Computed values

rock-salt hafnium nitride in Fm3̄m, +5.4% [110]/[001] shear strain / PBEsol (remark: without LO-TO splitting) / maximum zone-center phonon frequency (no LO-TO splitting) 505 cm-1
monoclinic RbK₃Zn₂As₂H₂ in Pm / PBEsol (remark: without LO-TO splitting) / maximum zone-center phonon frequency (no LO-TO splitting) 1309 cm-1